Calculated properties

Calculations on monoclinic IrO2H5Cl6 in C2/c with r²SCAN+rVV10 yield an average Bader charge of Ir of 1.39 e, an average Bader charge of O of -1.23 e, an average Bader charge of H of 0.65 e and an average Bader charge of Cl of -0.36 e.
Calculations on monoclinic C16H13N3S2 in P2_1 with r²SCAN+rVV10 yield a m*_DOS (electrons) of 3.7 mₑ, an effective DOS N_c (T = 300 K) of 1.8e+20 cm⁻³, an energy difference between the first and second conduction bands of 0.14 eV, an effective mass of holes of 4.7 mₑ, a m_h* (DOS) of 4.3 mₑ and an effective DOS N_v (T = 300 K) of 2.3e+20 cm⁻³.
Calculations on monoclinic Al2AuZr2 in C2/m with r2SCAN yield a C44 of 85.1 GPa, a C55 of 60.1 GPa, a C66 of 71.4 GPa, a C15 of 2.2 GPa, a C25 of 2.3 GPa and a C35 of 7.1 GPa.
With r2SCAN, we obtain for monoclinic In3Pt2MgBa2 in Cm a C44 of 44.1 GPa, a C55 of 23.8 GPa, a C66 of 23.7 GPa, a C15 of 0.6 GPa, a C25 of -1.9 GPa and a C35 of -0.4 GPa.